DFT results

| crystal | space group | system | functional | remark | transition level above valence band (+3/+2) [eV] | transition level below conduction band (+3/+2) [eV] |
|---|---|---|---|---|---|---|
| tetragonal BaTiO3 | No. 99 | cobalt atom occupying a titanium lattice site | DD-RSH-CAM | the perfect host is probably unstable at 0 K; less sure for a partly filled d or f shell; a charge may not be stable; the carriers may be the host's own; this method missed its lab check | 0.81 | 3.54 |